DFT results

CCSD(T)//ωB97X-D3(BJ) run on gas-phase dissociative electron attachment e⁻ + SiCl(NMe2) → Si(NMe2) + Cl⁻ (remark: not checked against measurements) finished: thermochemical threshold energy at 0 K = 0.95 eV
PBE0-D3(BJ)//ωB97X-D3(BJ) run on the gas-phase ion-pair formation e⁻ + C2F5I → C2F5⁺ + I⁻ + e⁻, parent molecule: pentafluoroiodoethane (remark: not checked against measurements) finished: thermochemical threshold energy at 0 K = 8.47 eV
CCSD(T)//ωB97X-D3(BJ) run on gas-phase dissociative electron attachment e⁻ + AlPhCl → AlCl + Ph⁻ (remark: not checked against measurements) finished: thermochemical threshold energy at 0 K = 0.78 eV
B2GP-PLYP-D3(BJ)//ωB97X-D3(BJ) run on gas-phase dissociative ionization e⁻ + GaMe(iBu) → Ga(iBu) + CH3⁺ + 2 e⁻ (remark: not checked against measurements) finished: thermochemical threshold energy at 0 K = 11.22 eV
PBE0-D3(BJ)//ωB97X-D3(BJ) run on Cl⁺ fragment ion production via e⁻ + YCl3(PH3) → YCl2(PH3) + Cl⁺ + 2e⁻ in the gas phase (remark: not checked against measurements) finished: thermochemical threshold energy at 0 K = 18.55 eV
B2GP-PLYP-D3(BJ)//ωB97X-D3(BJ) run on gas-phase dissociative electron attachment e⁻ + GeMe3(tBu) → GeMe2(tBu)⁻ + CH3 (remark: not checked against measurements) finished: thermochemical threshold energy at 0 K = 2.12 eV
PBE0-D3(BJ)//ωB97X-D3(BJ) run on the gas-phase dissociative electron attachment e⁻ + CdS → Cd + S⁻ (remark: not checked against measurements) finished: thermochemical threshold energy at 0 K = -1.00 eV
CCSD(T)//ωB97X-D3(BJ) run on O⁺ fragment ion production via e⁻ + H2NO → NH2 + O⁺ + 2e⁻ in the gas phase (remark: not checked against measurements) finished: thermochemical threshold energy at 0 K = 17.20 eV
PBE0-D3(BJ)//ωB97X-D3(BJ) run on gas-phase dissociative ionization e⁻ + InMe(hfac) → InMe + hfac⁺ (rearranged) + 2 e⁻, hfac: hexafluoroacetylacetonato (remark: not checked against measurements) finished: thermochemical threshold energy at 0 K = 12.77 eV
CCSD(T)//ωB97X-D3(BJ) run on the gas-phase ion-pair formation e⁻ + SnF4 → SnF3⁺ + F⁻ + e⁻ (remark: not checked against measurements) finished: thermochemical threshold energy at 0 K = 11.42 eV
B2GP-PLYP-D3(BJ)//ωB97X-D3(BJ) run on dissociative electron attachment to gas-phase Te(OH)2 producing Te(OH)⁻ and OH (remark: not checked against measurements) finished: thermochemical threshold energy at 0 K = 1.07 eV
PBE0-D3(BJ)//ωB97X-D3(BJ) run on gas-phase DI channel e⁻ + CH2FO → 2e⁻ + HCHO⁺ + F, parent molecule: fluoromethoxy radical (remark: not checked against measurements) finished: thermochemical threshold energy at 0 K = 12.72 eV
PBE0-D3(BJ)//ωB97X-D3(BJ) run on dissociative attachment process e + AuCl(PF3) → Cl + Au(PF3)⁻ in the gas phase (remark: not checked against measurements) finished: thermochemical threshold energy at 0 K = 2.46 eV
CCSD(T)//ωB97X-D3(BJ) run on Cl⁺ fragment ion production via e⁻ + CHCl2I → CHClI + Cl⁺ + 2e⁻ in the gas phase finished: thermochemical threshold energy at 0 K = 16.01 eV
CCSD(T)//ωB97X-D3(BJ) run on gas-phase dissociative electron attachment e⁻ + Si(allyl)F3 → Si(allyl)F2 + F⁻ (remark: not checked against measurements) finished: thermochemical threshold energy at 0 K = 3.54 eV
PBE0-D3(BJ)//ωB97X-D3(BJ) run on gas-phase dissociative electron attachment e⁻ + GeH2Me → GeHMe + H⁻ (remark: not checked against measurements) finished: thermochemical threshold energy at 0 K = 1.80 eV
B2GP-PLYP-D3(BJ)//ωB97X-D3(BJ) run on gas-phase dissociative ionization e⁻ + SnCl3(dmae) → SnCl3 + dmae⁺ (rearranged) + 2 e⁻, dmae: 2-dimethylaminoethoxo (remark: not checked against measurements) finished: thermochemical threshold energy at 0 K = 8.61 eV
r2SCAN-D4//ωB97X-D3(BJ) run on the gas-phase dissociative ionization e⁻ + VO2Br → VO2 + Br⁺ + 2 e⁻ (remark: not checked against measurements) finished: thermochemical threshold energy at 0 K = 15.68 eV
r2SCAN-D4//ωB97X-D3(BJ) run on the gas-phase dissociative electron attachment e⁻ + GeCl(OH) → Ge(OH) + Cl⁻ (remark: not checked against measurements) finished: thermochemical threshold energy at 0 K = 0.76 eV
CCSD(T)//ωB97X-D3(BJ) run on gas-phase dissociative ionization e⁻ + BMe2(OEt) → BMe2⁺ + OEt + 2 e⁻ (remark: not checked against measurements; a structure keeps a stray imaginary mode) finished: thermochemical threshold energy at 0 K = 11.97 eV
PBE0-D3(BJ)//ωB97X-D3(BJ) run on SiH⁺ + SiH3⁻ channel in the electron-impact ion-pair dissociation of gas-phase SiH3SiH (remark: not checked against measurements) finished: thermochemical threshold energy at 0 K = 9.35 eV
r2SCAN-D4//ωB97X-D3(BJ) run on gas-phase dissociative electron attachment e⁻ + MgCl(NMe2) → MgCl⁻ + NMe2 (remark: not checked against measurements) finished: thermochemical threshold energy at 0 K = 1.16 eV
B2GP-PLYP-D3(BJ)//ωB97X-D3(BJ) run on the gas-phase dissociative electron attachment e⁻ + Ir(Me-amd)(C2H4) → Ir(C2H4)⁻ + Me-amd, Me-amd: N,N'-dimethylacetamidinato (remark: not checked against measurements; a ground state's spin is unsure) finished: thermochemical threshold energy at 0 K = 3.36 eV
PBE0-D3(BJ)//ωB97X-D3(BJ) run on Cl⁻ formation from gaseous CuCl2 by electron-induced ion-pair dissociation, leaving CuCl⁺ (remark: not checked against measurements) finished: thermochemical threshold energy at 0 K = 9.18 eV
r2SCAN-D4//ωB97X-D3(BJ) run on F⁺ fragment ion production via e⁻ + ScF2 → ScF + F⁺ + 2e⁻ in the gas phase (remark: not checked against measurements) finished: thermochemical threshold energy at 0 K = 24.12 eV
PBE0-D3(BJ)//ωB97X-D3(BJ) run on gas-phase dissociative ionization e⁻ + BH2(SMe) → BH(SMe) + H⁺ + 2 e⁻ (remark: not checked against measurements) finished: thermochemical threshold energy at 0 K = 17.87 eV
B2GP-PLYP-D3(BJ)//ωB97X-D3(BJ) run on Br⁺ fragment ion production via e⁻ + ReBr2 → ReBr + Br⁺ + 2e⁻ in the gas phase (remark: not checked against measurements; a ground state's spin is unsure) finished: thermochemical threshold energy at 0 K = 15.84 eV
r2SCAN-D4//ωB97X-D3(BJ) run on gas-phase dissociative ionization e⁻ + MoPhF5 → MoF5 + Ph⁺ + 2 e⁻ (remark: not checked against measurements) finished: thermochemical threshold energy at 0 K = 9.89 eV
PBE0-D3(BJ)//ωB97X-D3(BJ) run on the gas-phase dissociative electron attachment e⁻ + GeCl3(OAc) → GeCl3 + OAc⁻ (remark: not checked against measurements) finished: thermochemical threshold energy at 0 K = 0.48 eV
r2SCAN-D4//ωB97X-D3(BJ) run on gas-phase dissociative ionization e⁻ + mmp → Me2CO⁺ + CH2OMe + 2 e⁻, parent molecule: 1-methoxy-2-methyl-2-propoxyl radical (remark: not checked against measurements) finished: thermochemical threshold energy at 0 K = 9.34 eV
PBE0-D3(BJ)//ωB97X-D3(BJ) run on gas-phase dissociative ionization e⁻ + AlH(NEt2) → Al(NEt2)⁺ + H + 2 e⁻ (remark: not checked against measurements) finished: thermochemical threshold energy at 0 K = 9.27 eV
ωB97M-V//ωB97X-D3(BJ) run on gas-phase ion-pair formation e⁻ + WF5(NEtMe) → WF5⁻ + NEtMe⁺ (rearranged) + e⁻ (remark: not checked against measurements) finished: thermochemical threshold energy at 0 K = 5.79 eV